Sc2ZrNiCu2Ga3 (Ima2) by SevenNet-0 (machine-learned potential) -> bulk elastic modulus 106 GPa
Lu2VNiO6 (R-3) by MACE-MPA-0 (machine-learned potential) -> bulk elastic modulus 140 GPa